compound; symmetry; method; result; measured
monoclinic C8H7NO6; P21/m; r2SCAN+rVV10; "electron effective mass for density of states calculations 2.8 m_0; effective density of states for electrons at T = 300 K 1.2e+20 cm⁻³; CB1–CB2 separation 0.09 eV; hole mass 43 m_0; density of states effective mass of holes 25 m_0; valence band effective density of states N_v at 300 K 3.1e+21 cm⁻³"; -
Li2PaSe3; Immm; r2SCAN shifted to the HSE06 gap; "long-wavelength refractive index 2.40; ion-clamped dielectric constant 5.74; n at 589 nm 2.57; Δn(λ → ∞) 0.120; Δn at 589 nm 0.157; threshold energy for direct absorption of 1 per micrometer 2.16 eV"; -
monoclinic FeSbSe; P21/c; r2SCAN meta-GGA; "11 component of the elastic stiffness tensor in Voigt notation 249 GPa; 12 component of the elastic stiffness tensor in Voigt notation 53.3 GPa; 13 component of the elastic stiffness tensor in Voigt notation 53.2 GPa; 22 component of the elastic stiffness tensor in Voigt notation 270 GPa; 23 component of the elastic stiffness tensor in Voigt notation 42.2 GPa; 33 component of the elastic stiffness tensor in Voigt notation 246 GPa"; -
chalcopyrite copper indium telluride; -; r2SCAN+rVV10; average electron effective mass 0.07 m_0; electron mass 0.16 m_e (density-of-states, from fit to transport data, fit to electrical data)
orthorhombic barium tetrafluorostannate; Amm2; r2SCAN meta-GGA; "Pugh's ductility index (B/G) 2.73; v_l 3.65 km/s; shear sound velocity 1.81 km/s; Debye velocity 2.03 km/s; Debye temp. 227 K; minimum phonon thermal conductivity 0.57 W/m-K"; -
tetragonal LaPaSi2O8; I-4m2; HSE06 hybrid DFT; theoretical band-gap energy 4.55 eV; -
Li2Pb3Cl8; C2/m; r2SCAN+rVV10; atomic volume 27.8 Å^3/atom; -
PbBeSiO4; Cm; r2SCAN meta-GGA; "Si-site V_zz 0.90 ×10²¹ V/m²; (V_xx − V_yy)/V_zz at the Si site 0.54"; -